Computed values

optB88-vdW gives P replacing N (site 5 of 5) in C1 Hf6 N7 Zr2 (Pmmm) (1 of 14 replaced) (remark: doubtful: it includes the strain energy of another functional's geometry) a substitutional energy of 3.6 eV.

PET-OMAD-S (machine-learned potential) predicts that Sb substituting for As (next to 4 Ga) in In3Ga5As8 (Fmm2) (1 in 16) has a substitutional energy of 0.4 eV.

SG4 gives Pb replacing Ge in Ba1 Ge1 Pd1 Si2 (I4mm) (1 of 5 replaced) (remark: doubtful: it includes the strain energy of another functional's geometry) a substitutional energy of 0.8 eV.

MS0 gives Ti replacing Sc (next to 1 Co, 4 Rh, 6 Sc and 3 Zn) in Co1 Rh2 Sc4 Zn1 (R$\bar{3}$m) (1 of 16 replaced) (remark: doubtful: it includes the strain energy of another functional's geometry) a substitutional energy of 0.3 eV.